Simulation summary

1. SrLaAgSTe2 in Cmcm, (010) surface, 14.4 Å film: BEEF-vdW (remark: doubtful: it includes the strain energy of another functional's geometry) surface energy 0.56 J/m²
2. intermetallic Co2NiCuAl4 in Pmm2, Co-site Ir (IrCo) (site 1 of 2), 1 in 8: optB86b-vdW density of states within about 0.4 eV of the Fermi level 0.396 states/eV per atom